| Compound | Space group | Case | Method | Remark | Work function φ [eV] | experimental value |
|---|---|---|---|---|---|---|
| tetragonal Ba11In6O3 (001) surface | I4/mcm, tetragonal | terminated by a half layer of Ba, with Ba4O3 beneath | r2SCAN | - | 2.29 | - |
| Y3Au2 | P4/mbm | (110) surface, ending in half a plane of Y over Y | r2SCAN | - | 3.25 | - |
| Ba8Pt3P | R-3m | (10-17) surface, ending in 2 Ba over PtP and 2 Ba | r²SCAN+rVV10 | - | 2.60 | - |
| filled skutterudite ThRu4P12 (211) surface | - | P-terminated, with ThRu (out of ThRu2) and P beneath | r2SCAN | - | 4.45 | - |
| hexagonal BaPdTe (0001) surface | P6_3/mmc, hexagonal | terminated by a half layer of Ba, with PdTe beneath | r²SCAN+rVV10 | The ionisation energy lies outside the usual range, so it may be wrong | 1.74 | - |
| Zr6C2O3N | C2/m | (001) surface, ending in 3 Zr over C2N | r2SCAN | - | 4.36 | - |
| tetragonal Sc4AsS3 (001) surface | I4/mmm, tetragonal | Sc2S2-terminated, with Sc2AsS beneath | r2SCAN | - | 2.63 | - |
| triclinic ordered NiGe0.125Si0.875 (001) surface | P-1, triclinic | Ni4GeSi3-terminated, with Ni4Si4 beneath | r2SCAN | - | 4.80 | - |
| monoclinic Cu8O7 (001) surface | Cm, monoclinic | O-terminated, with 4 Cu beneath | r2SCAN | - | 4.90 | - |
| cubic Cu7Si (110) surface | Fm-3m, cubic | Cu3Si-terminated, with 4 Cu beneath | r2SCAN | - | 4.43 | - |
| rhombohedral Y3ScAl8 (01-12) surface | R3m, rhombohedral | YSc-terminated, with 2 Al beneath | r2SCAN | - | 3.44 | - |
| GaSi64 | P-43m | (110) surface, ending in 16 Si over 16 Si and 16 Si | r2SCAN | - | 5.11 | - |
| tetragonal LaB2C2 (101) surface | P4/mbm, tetragonal | BC-terminated, with BC beneath | r2SCAN | - | 3.66 | - |
| Sn4Te5 | P-3m1 | (01-11) surface, ending in half a plane of Te over Te and Sn | r²SCAN+rVV10 | - | 4.61 | - |
| δ′-niobium mononitride (10-11) surface | P6_3/mmc, hexagonal | terminated by a half layer of N, with Nb beneath | r2SCAN | - | 3.72 | NbN (phase not stated): work function 3.92 eV |
| tetragonal Mn5SiB2 (110) surface | I4/mcm, tetragonal | terminated by 2 Mn, with Mn2Si2 beneath | r2SCAN | - | 4.30 | - |